Calculated properties

gas-phase reaction Hf(N(CH3)2)3Cp + cyclo[NHSiH2NHSiH2] → Hf(cyclo[NSiH2NHSiH2])(N(CH3)2)3 + CpH, second reactant: a molecular model of a silazane ring of two Si; surface modeled: silicon nitride; ωB97X-D3(BJ) (remark: a structure keeps a stray imaginary mode); entropy of the singlet transition state relative to the separated reactants at 298 K and 1 bar -189.1 J/(mol K); ZPE contribution to ΔH‡ relative to the separated reactants on the singlet surface -8.8 kJ/mol
the gas-phase dissociative ionization e⁻ + ZrCl4(NCMe) → ZrCl4⁺ + MeCN + 2 e⁻, NCMe: acetonitrile; B2GP-PLYP-D3(BJ)//ωB97X-D3(BJ) (remark: not checked against measurements); 0 K thermochemical threshold energy 12.07 eV
oxygen vacancy (V_O) in amorphous indium gallium oxide with In:Ga = 1:2, 180-atom sample no. 5; DD-PBE0 + transition-state theory with r2SCAN prefactors (remark: a learned potential made the glass; not checked against measurements; the highest saddle's energy is only estimated); lg(D / cm² s⁻¹) at 100 °C, Fermi level at E_C, with trapping at charge 0 -24.0; lg(D / cm² s⁻¹) at 200 °C, Fermi level at E_C, with trapping at charge 0 -19.3; lg(D / cm² s⁻¹) at 300 °C, Fermi level at E_C, with trapping at charge 0 -16.2; lg(D / cm² s⁻¹) at 400 °C, Fermi level at E_C, with trapping at charge 0 -14.0
4H-SiC (space group P63mc), vacancy of Si next to a vacancy of Si, on the hexagonal site of Si and the hexagonal site of Si, net spin 6 μB at charge -2 and 5 μB at charge -3, in a metastable form at charge -2; r2SCAN (remark: the same atoms are lower as another defect; the spin is unsure; the pair isn't bound at some charges; such barriers missed their lab check, and real ones can be far lower); classical thermal barrier for electron capture from the 1D configuration-coordinate model, starting charge state -2 0.65 eV; Marcus barrier for conduction-band electron capture by the -2 charge state 0.60 eV; Marcus barrier for valence-band hole capture by the -3 charge state 2.46 eV
gaseous RhH(PF3)4, name: hydridotetrakis(trifluorophosphine)rhodium; ωB97M-V//ωB97X-D3(BJ) (remark: not checked against measurements); vertical ionisation energy (VIE) 9.49 eV; adiabatic IP 8.29 eV; AEA 1.01 eV; vertical electron detachment energy of the anion 2.47 eV
OH-terminated m-HfO2(-111) (terminal OH: 2.3 nm⁻², bridging OH: 2.3 nm⁻²), O atom (in C9H17HfN2O3; bonded to 2 O) of the adsorbed product of the step O-Hf(C5H5)(NMe2)2* + O3 → O-Hf(NMe2)2(C5H5O3)* (earlier: HfCp(NMe2)3 binds at O-H and loses NMe2 as HNMe2), coverage 0.76 per nm²; r2SCAN ΔSCF on r2SCAN+rVV10 geometries (remark: not checked against measurements; the product may have lower forms; less sure, as electrons probably drifted into a level that the hole pulls down); core-level O 1s binding-energy shift (relative to O bonded to 2 O in gaseous O3) -7.77 eV; final-state (screening) part of the O 1s shift (relative to O bonded to 2 O in gaseous O3) -2.57 eV
wurtzite GaN with 20.8% B on the cation sublattice, stress-free, one quasi-random Ga38B10N48 cell; r2SCAN (remark: not checked against measurements); κ_⊥ (static, perpendicular to c, fixed strain) 9.97; static dielectric constant parallel to c at constant strain, ε_∥^S 11.78
InGaZnO4 in the amorphous phase, Zn atom (bonded to 5 O; to 4 O without the defect; 3.92 Å from the defect) at interstitial H (charge -1; as a hydroxyl; nearest metals Zn at 2.4 Å, Zn at 2.4 Å, Zn at 2.5 Å, In at 2.7 Å and Ga at 2.8 Å); HSE06 on r2SCAN geometries (remark: such values missed their lab check; a learned potential made the glass; metals trap two of the electrons, and in HSE06 such forms are almost never as stable as charge +1; includes a lasting rearrangement of the glass); nuclear quadrupole coupling constant C_Q of ⁶⁷Zn 27.0 MHz
interstitial H near the interface of SiO2 on Si(110), 0.0 Å into the Si from interface 2, bonded to 1 O at charge +1, bonded to 1 Si at charge -1; HSE06 (remark: one site in one model; a charge may be bound only by the small cell; its depth differs with its charge; this method missed its lab check); effective U for charge state 0 -0.59 eV
gas-phase dissociation SiMe(OEt)2⁻ → SiMe(OEt) + OEt⁻; ωB97M-V//ωB97X-D3(BJ) (remark: not checked against measurements); dissociation energy (T = 0 K) 2.85 eV
gaseous CuH2, name: copper dihydride; ωB97X-D3(BJ); ZPE correction 0.257 eV
pristine (0001) facet of α-phase Al2O3, surface Al atom (bonded to 3 O, and to F of the adsorbate; 0.7 Å above the adsorbate-free surface's top heavy atom; one of 2 alike) beside reacted MoF6 (split into F4Mo (on Al and O) and 2 × F (on Al)), coverage 0.73 per nm²; HSE06 ΔSCF on r2SCAN+rVV10 geometries (remark: its lab check passed, but had no case like this; other products may be lower); Al 2p3/2 CLS relative to the substrate component 0.28 eV
α-cristobalite SiO2(101) with 4.9 single silanols per nm², C atom (in C3H8AlO2; bonded to 3 H and C; one of 2 alike) of the adsorbed product of the step O-AlMe(OiPr)* + H2O → O-Al(OH)(OiPr)* + CH4 (earlier: AlMe2(OiPr) monomer binds at O-H and loses Me as CH4), coverage 0.61 per nm²; PBEsol ΔSCF on r2SCAN+rVV10 geometries (remark: not checked against measurements; the product may have lower forms); ΔE_B(C 1s) vs. C bonded to 3 H and C in AlMe2(OiPr)(g) -0.26 eV
two-atom system of uncharged Ga and Hg in free space, lowest electronic state found, head-on collision, by centre-of-mass energy; scalar-relativistic ωB97M-V (remark: not checked against measurements); turning-point distance for a collision energy of 1000 eV 0.677 angstrom; turning-point distance for a collision energy of 3000 eV 0.4995 angstrom
cubic Ir (space group Fm-3m, cubic), freestanding 0.77-nm-thick (100)-oriented thin film, 4 atomic layers; PBEsol on rescaled r2SCAN geometries (remark: this method missed its lab check on elements' work functions); Φ 5.74 eV
an isolated pair of neutral Cl and Sb atoms, lowest electronic state found, relative to the separate atoms; scalar-relativistic Hartree-Fock (remark: not checked against measurements); energy relative to the separated atoms at R = 0.6 Å 941.3 eV; energy relative to the separated atoms at R = 0.7 Å 561.4 eV; energy relative to the separated atoms at R = 0.8 Å 345.4 eV; energy relative to the separated atoms at R = 0.9 Å 222.9 eV; energy relative to the separated atoms at R = 1 Å 149.4 eV; energy relative to the separated atoms at R = 1.1 Å 102.2 eV
the gas-phase dissociative ionization e⁻ + SiEtCl → SiCl + C2H5⁺ + 2 e⁻; PBE0-D3(BJ)//ωB97X-D3(BJ) (remark: not checked against measurements); 0 K thermochemical threshold energy 11.01 eV
B4 Al0.67Sc0.33N with 4.17% P occupancy of the anion site, stress-free, one quasi-random Al32Sc16P2N46 cell; LDA; longitudinal sound velocity v_33^D 8.75 km/s
Σ9 (7 7 10)/(-1 -1 14)[1-10] asymmetric tilt grain boundary in bcc W; PBEsol with spin–orbit coupling + Landauer transport (remark: the same calculation in r2SCAN missed its lab check); specific resistance (resistance × area) 1.81 fΩ m²; mean electron reflection probability for incidence from the (7 7 10) grain 58.4 %; mean electron reflection probability for incidence from the (-1 -1 14) grain 59.8 %; area-normalized Landauer conductance 0.3274 ×10¹⁵ S/m²
tetragonal LiPdH (space group P4/mmm, tetragonal); r2SCAN + Boltzmann transport with electron-phonon scattering (remark: this method missed its lab check); a-axis phonon-limited resistivity at 295 K 12.7 μΩ·cm; electrical resistivity due to phonon scattering at 295 K, current along c 8.04 μΩ·cm; phonon-limited ρ (295 K, from direction-averaged σ) 10.6 μΩ·cm; EMFP at 295 K (ρλ product / phonon-limited resistivity) 13.9 nm
substrate-free Hf0.5Zr0.5O2 film with a thickness of 8 cation layers, cut parallel to the (101) plane of the polar Pca21 crystal, polar axis c, Hf and Zr in alternate planes, at -1.5% biaxial strain, bare, faces named by its polarization as cut; r2SCAN+rVV10 (remark: not checked against measurements); energy of the bulk counterpart under the same strain above the strain-free bulk P21/c phase 57.9 meV per cation
amorphous oxide with a metal composition of In:Ga:Zn = 1:1:4, O atom (bonded to 2 In, 1 Ga and 1 Zn; 3.67 Å from the defect) at an O vacancy holding one H (charge +1; as H on metal; the missing O was bonded to 1 In and 3 Zn; nearest metals Zn at 1.7 Å, Zn at 1.9 Å, In at 2.2 Å, Zn at 2.5 Å and Ga at 3.6 Å); r2SCAN (remark: such values missed their lab check; a learned potential made the glass); ¹⁷O quadrupole coupling C_Q (eQV_zz/h) -3.00 MHz; asymmetry η_Q of the quadrupole coupling tensor 0.43
the gas-phase dissociation SiFBrI2 → SiFBrI + I; r2SCAN-D4//ωB97X-D3(BJ) (remark: not checked against measurements); BDE at 0 K 2.93 eV
Zn substituting for Co at the Σ11 (113)[1-10] symmetric tilt grain boundary in fluorite CoSi2, substituting on the most compressed Co site, one solute atom per 0.94 nm²; r2SCAN (remark: not checked against measurements); bulk-to-segregation-site energy difference for the solute, substitutional in bulk CoSi2 as reference (negative = exothermic segregation) 0.86 eV
zinc-blende GaAs, complex of B at the Ga position and a Ga monovacancy (B_Ga–V_Ga), charge -3, atom: As with 1 B at 2.13 Å and 2 Ga at 2.45 to 2.46 Å, 2.1 Å from the defect; r2SCAN; ground-state partial charge on arsenic from Bader analysis -0.39 e; Δq_Bader(As) relative to the pristine bulk 0.28 e
polar o-phase of ZrO2 (space group Pca2_1) doped with Mo at 12.5% of cation sites and charge-balanced by vacancies on 6.25% of cation sites, stress-free, one quasi-random Zr26Mo4O64 cell, single domain, axis 1 the long one and 3 along the polarization as counted from fluorite; PBEsol (remark: not checked against measurements; uncertain, as one strain is very soft); d31 -9.8 pm/V; d32 -4.4 pm/V; d15 -10.0 pm/V; d24 14.9 pm/V
single Mn atom on S-deficient freestanding monolayer 1H-WS2, one S atom removed from the top surface, where it lands from below; r2SCAN+rVV10 (remark: this method missed its lab check); height relative to the layer mid-plane (negative below) -3.34 angstrom
aqueous conversion of [Ru(C10H12N2O8)(H2O)]⁻ (octahedral, doublet, ligand bound by 2 amine N and 3 carboxyl O) to [Ru(C10H12N2O8)(H2O)2]⁻ (octahedral, doublet, ligand bound by 2 amine N and 2 carboxyl O), balanced by liquid water; ligand, in any protonation state: ethylenediaminetetraacetate; PBE0-D3(BJ)/SMD//B3LYP-D4 with no outer waters (remark: not checked against measurements); standard-state Gibbs free energy change (25 °C) 32.8 kJ/mol
Mo(110) (clean surface), surface Mo atom (bonded to 10 Mo, and to O of the adsorbate; 0.1 Å above the adsorbate-free surface's top heavy atom; one of 6 alike) beside intact adsorbed RuO4, coverage 0.89 per nm²; r2SCAN on r2SCAN+rVV10 geometries (remark: partly dissociated, with a bond stretched by over 18%; at best metastable, as a reacted form is lower); Bader effective charge of molybdenum in the ground state 0.25 e; Bader charge on core-ionised Mo, counting the hole's positive charge -0.18 e; difference between the highest and lowest initial-state Mo 3d5/2 shifts of like atoms 0.15 eV
AlN, layered hexagonal, buckling suppressed by constraint, B dopant on 8.33% of cation sites, clamped to the wurtzite phase's (0001) plane at -3% biaxial strain, one quasi-random Al44B4N48 cell; r2SCAN+rVV10; cell volume normalised by the number of cation sites 19.10 Å³; c/a axial ratio 1.684; σ_∥ (mean in-plane stress, tensile positive) -41.1 GPa
gas-phase dissociative electron attachment e⁻ + Ru(MeCp) → Ru + MeCp⁻; ωB97M-V//ωB97X-D3(BJ) (remark: not checked against measurements; an atom's spin-orbit lowering may be too small); 0 K thermochemical threshold energy 1.65 eV
surface reaction SiCl4* → SiCl3* + Cl* on the Si-terminated MnP-type RhSi(011) surface (axes b < a < c); optB88-vdW//rev-vdW-DF2 (remark: not checked against measurements); energy of reaction with all species adsorbed separately -1.32 eV